Calculated properties

Within DFT (r2SCAN), MnCsCl$_{4}$ in R$\bar{3}$ is found to have a V/N of 30 Å³/atom.